First-principles data

The reaction O-H* + MoO2Cl2 → O-MoO2Cl* + HCl at a full inhibitor layer of (diethylamino)trimethylsilane (bound by SiMe3(NEt2) + H* → SiC3H9* + C4H11N; 2.7 per nm²), less one molecule per cell, on amorphous Al₂O₃ with 7.2×10¹⁴ OH/cm² (A = 1.11 nm² per cell) was studied in rev-vdW-DF2//r2SCAN+rVV10 (remark: not checked against measurements; one patch of a glass that a learned potential made; the slab has a lower form), where its ETS − E(separated reactants) equals 0.12 eV, its transition-state energy relative to the adsorbed state equals 1.07 eV, its reaction energy from the separated reactants to the adsorbed products equals -0.47 eV and its E(separated products) − E(separated reactants) equals -0.12 eV.